When the aqueous equilibrium [NbF5(OH)]⁻ + HF ⇌ [NbF6]⁻ + H2O is calculated with ωB97M-V/SMD//B3LYP-D4 with no outer waters (remark: not checked against measurements, and ωB97M-V/SMD's mean absolute error on binding constants is 8.1 log units), the base-10 logarithm of the equilibrium constant at 25 °C is 6.9 and the standard reaction Gibbs energy at 25 °C is -39.1 kJ mol⁻¹.